First-principles data

PBEsol against the same mixture run on Be8Ni4Sc (I4/mmm), compare: mixture finished: formation energy with respect to competing phases (PBEsol) = 38 meV per atom